First-principles data

| formula | system | functional | remark | electric quadrupole coupling constant C_Q of the O-17 nucleus [MHz] |
|---|---|---|---|---|
| amorphous InGaZnO4 quenched at 3 K/ps | O atom (bonded to 1 In, 1 Ga and 1 Zn; 3.29 Å from the defect) at an O vacancy (charge +2; the missing O was bonded to 2 In, 1 Ga and 1 Zn; nearest metals In at 2.0 Å, Zn at 2.1 Å, Ga at 2.3 Å, In at 2.8 Å and In at 2.8 Å) | LAK on r2SCAN geometries | such values missed their lab check; a learned potential made the glass; includes a lasting rearrangement of the glass | 5.18 |